First-principles data

1. ZnAl5 [P-6m2]: DFT-PBEsol c-axis resistivity scaling figure of merit (ρ_0λ) 5.978 10⁻¹⁶ Ω m²